Relaxed structures from a DFT study of an ordered monolayer of the phosphonic acid C12H24F3O3P (R-PO(OH)2 → RPO3H* + ½ H2, R = 12,12,12-trifluorododecyl) on bare TiN(100)

They can include metastable forms, forms that only their symmetry keeps from distorting, and reference structures, such as a clean host or a free molecule. Many lattices were held, and may come from another functional. Learned potentials proposed many of the starting structures, and made any amorphous part.

A slab (24 C, 6 F, 46 H, 28 N, 6 O, 2 P and 28 Ti atoms), relaxed in rev-vdW-DF2 with the first 28 atoms held:
140
Lattice="-5.7992 7.4561 0 -5.7992 -3.3138 0 0 0 42" pbc="T T F"
Ti -6.214 -1.243 1
N -4.142 -0.829 1
Ti -2.071 -0.414 1
N 0 0 1
N -6.628 0.828 1
Ti -4.557 1.243 1
N -2.485 1.657 1
N -9.113 2.485 1
Ti -7.042 2.9 1
N -4.971 3.314 1
Ti -2.9 3.728 1
Ti -9.527 4.556 1
N -7.456 4.971 1
Ti -5.385 5.385 1
N -6.214 -1.243 3.112
Ti -4.142 -0.829 3.112
N -2.071 -0.414 3.112
Ti 0 0 3.112
Ti -6.628 0.828 3.112
N -4.557 1.243 3.112
Ti -2.485 1.657 3.112
Ti -9.113 2.485 3.112
N -7.042 2.9 3.112
Ti -4.971 3.314 3.112
N -2.9 3.728 3.112
N -9.527 4.557 3.112
Ti -7.456 4.971 3.112
N -5.385 5.385 3.112
Ti -2.095 -0.408 5.246
Ti -4.556 1.224 5.247
N -9.118 2.488 5.234
Ti -7.027 2.895 5.193
N -4.96 3.311 5.215
Ti -2.888 3.706 5.227
Ti -9.517 4.586 5.237
Ti -5.405 5.384 5.221
Ti -6.211 -1.229 5.252
N -4.149 -0.827 5.282
N -0.005 0.004 5.257
N -6.626 0.829 5.28
N -2.482 1.655 5.264
N -7.459 4.973 5.257
Ti -9.129 2.486 7.218
N -7.037 2.903 7.211
Ti -4.935 3.34 7.247
N -2.061 -0.429 7.33
N -4.575 1.251 7.317
Ti -7.444 4.919 7.343
Ti -5.801 7.448 7.259
N -6.218 -1.239 7.393
Ti -4.153 -0.838 7.426
N -8.698 0.431 7.352
Ti -6.654 0.871 7.388
Ti -2.479 1.672 7.375
N -9.531 4.539 7.377
N -5.376 5.396 7.353
O -3.968 -0.712 9.542
O -2.732 1.547 9.462
O -4.94 3.267 9.458
O -7.235 4.295 9.481
O -6.918 1.641 9.578
H -4.244 2.555 9.633
P -6.49 3.04 9.986
H -7.305 5.899 10.014
O -1.475 -0.567 10.206
P -2.894 0.178 10.164
H -5.481 5.193 11.339
H -7.412 -1.217 11.611
C -6.388 3.263 11.779
C -3.166 0.617 11.903
H -4.076 1.242 11.955
H -7.418 3.489 12.112
H -4.387 4.035 12.082
C -5.425 4.415 12.12
H -6.092 2.316 12.26
C -1.928 1.393 12.402
H -3.36 -0.294 12.496
H -1.09 0.683 12.524
H -10.39 3.545 12.884
H -6.39 0.279 13.108
C -5.676 5.086 13.468
H -6.682 5.548 13.466
H -2.974 2.882 13.582
C -2.114 2.192 13.693
C -10.414 2.838 13.738
H -9.417 2.352 13.754
C -6.652 -0.311 14.008
H -5.803 -1.004 14.166
H -5.678 4.339 14.284
H -9.375 5.287 14.398
H -2.363 1.524 14.541
H -5.258 2.019 14.527
H -5.773 -3.29 14.999
C -10.606 3.626 15.032
H -7.631 1.312 15.053
C -6.772 0.629 15.207
H -8.51 4.058 15.325
C -9.467 4.615 15.275
C -5.508 1.457 15.447
H -4.653 0.776 15.624
H -2.494 -0.41 15.923
H -4.878 6.241 15.889
H -4.127 3.863 16
H -7.007 0.048 16.12
H -6.481 3.117 16.442
C -3.827 -2.003 16.541
H -4.755 -1.403 16.477
C -5.633 2.427 16.622
C -2.634 -1.083 16.794
C -4.369 3.248 16.888
H -7.512 5.762 16.856
H -3.508 2.564 17.022
H -9.757 4.785 17.413
H -1.343 1.294 17.548
H -5.894 1.862 17.536
H -8.849 2.345 17.568
H -3.662 0.405 17.985
H -5.377 4.815 17.986
C -2.777 -0.253 18.068
C -4.505 4.146 18.118
H -0.655 -0.071 18.441
C -1.54 0.587 18.375
C -9.064 1.672 18.418
H -8.181 1.02 18.529
H -2.978 -0.927 18.919
H -4.749 3.519 18.997
F -5.991 -0.204 19.083
F -7.674 4.179 19.063
H -2.564 2.046 19.635
H -10.102 3.2 19.585
C -1.703 1.358 19.687
C -9.257 2.499 19.693
C -6.298 -1.133 20.051
C -8.055 3.321 20.071
F -5.17 -1.9 20.214
F -6.958 2.552 20.353
H -1.887 0.666 20.525
H -9.481 1.847 20.553
F -6.471 -0.442 21.215
F -8.285 4.099 21.172

A slab (24 C, 6 F, 46 H, 28 N, 6 O, 2 P and 28 Ti atoms), relaxed in rev-vdW-DF2 with the first 28 atoms held:
140
Lattice="-5.7992 7.4561 0 -5.7992 -3.3138 0 0 0 42" pbc="T T F"
Ti -6.214 -1.243 1
N -4.142 -0.829 1
Ti -2.071 -0.414 1
N 0 0 1
N -6.628 0.828 1
Ti -4.557 1.243 1
N -2.485 1.657 1
N -9.113 2.485 1
Ti -7.042 2.9 1
N -4.971 3.314 1
Ti -2.9 3.728 1
Ti -9.527 4.556 1
N -7.456 4.971 1
Ti -5.385 5.385 1
N -6.214 -1.243 3.112
Ti -4.142 -0.829 3.112
N -2.071 -0.414 3.112
Ti 0 0 3.112
Ti -6.628 0.828 3.112
N -4.557 1.243 3.112
Ti -2.485 1.657 3.112
Ti -9.113 2.485 3.112
N -7.042 2.9 3.112
Ti -4.971 3.314 3.112
N -2.9 3.728 3.112
N -9.527 4.557 3.112
Ti -7.456 4.971 3.112
N -5.385 5.385 3.112
Ti -6.214 -1.241 5.225
Ti -2.093 -0.411 5.234
N -6.63 0.83 5.245
Ti -4.536 1.243 5.229
N -9.112 2.485 5.246
Ti -7.027 2.913 5.226
Ti -2.919 3.705 5.23
Ti -9.508 4.578 5.23
Ti -5.399 5.368 5.218
N -5.798 7.455 5.239
N -4.148 -0.827 5.264
N -2.479 1.656 5.269
N -4.971 3.308 5.256
N -7.456 4.975 5.252
Ti -5.791 -3.302 7.22
Ti -6.636 0.823 7.232
Ti -9.116 2.486 7.237
N -2.048 -0.418 7.322
N -4.577 1.251 7.313
N -7.058 2.883 7.337
Ti -7.452 4.966 7.345
N -5.369 5.397 7.302
N -6.214 -1.242 7.353
Ti -4.141 -0.832 7.4
N -8.695 0.425 7.371
Ti -2.485 1.67 7.416
Ti -4.969 3.304 7.364
N -9.529 4.545 7.377
O -4.061 -0.639 9.424
O -2.606 1.513 9.457
O -5.153 3.361 9.484
O -7.166 4.995 9.463
P -3.219 0.352 10.243
P -5.891 4.489 10.168
O -4.816 5.703 10.29
H -7.656 6.172 10.373
H -5.203 6.537 10.629
O -2.059 -0.478 10.969
H -5.016 1.57 11.055
H -8.501 4.171 11.328
C -4.262 0.954 11.575
H -7.895 2.545 11.634
H -5.192 -1.003 11.692
C -6.407 4.132 11.869
C -7.84 3.589 11.992
H -3.677 1.634 12.218
H -6.901 0.673 12.274
H -5.663 3.466 12.338
C -4.933 -0.175 12.376
H -6.349 5.098 12.401
H -10.439 3.89 12.875
H -4.222 -0.585 13.119
C -6.21 0.311 13.059
H -1.333 1.677 13.265
H -9.943 2.234 13.276
C -8.358 3.7 13.426
C -9.822 3.292 13.577
H -3.089 3.441 13.616
H -5.983 1.188 13.698
H -8.243 4.749 13.761
C -6.934 -0.745 13.892
H -7.732 3.088 14.105
H -6.648 6.869 14.429
C -2.451 3.104 14.458
H -6.282 -1.089 14.721
H -3.429 1.189 14.726
H -5.174 3.001 14.957
C -10.358 3.491 14.994
H -6.085 5.274 14.954
H -8.046 0.7 15.058
C -6.008 6.356 15.174
C -3.233 2.109 15.313
H -10.264 4.559 15.272
H -9.714 2.935 15.705
C -4.556 2.684 15.821
H -2.85 -0.876 16.046
H -5.606 0.811 16.101
H -2.615 1.794 16.176
H -7.3 2.628 16.432
H -4.353 3.606 16.4
H -8.009 5.031 16.615
C -6.548 6.624 16.578
C -5.353 1.713 16.691
H -0.705 0.255 16.788
C -7.975 6.122 16.797
C -6.634 2.323 17.263
H -5.884 6.148 17.327
H -4.713 1.369 17.524
H -4.806 -1.182 17.745
H -7.57 0.409 17.657
H -6.385 3.248 17.817
H -9.381 2.147 17.878
C -2.689 -1.031 18.203
C -7.371 1.356 18.189
H -9.886 4.774 18.348
H -2.686 0.062 18.367
C -4.085 -1.585 18.479
C -8.69 1.93 18.71
H -7.778 6.012 18.946
H -6.721 1.103 19.044
F -3.832 3.075 19.1
H -8.524 2.874 19.257
F -6.871 -1.571 19.429
C -3.613 4.315 19.655
C -4.547 -1.238 19.897
H -4.68 -0.15 20.014
F -4.847 4.799 20.003
F -5.753 -3.265 20.268
C -5.844 -1.897 20.283
H -3.797 -1.555 20.641
F -8.721 0.795 20.813
F -6.25 -1.542 21.537
